DFT results

Q: What does DFT-r2SCAN give for a Sn3SSeTe(11-20) slab [P3m1] (film 8.5 angstroms in thickness)?
A: The average nearest-neighbor distance ⟨d$_{NN}$⟩ is 2.732 angstrom, the film thickness (nucleus to nucleus) is 6.880 angstrom and the minimum nearest-neighbour distance is 2.592 angstrom.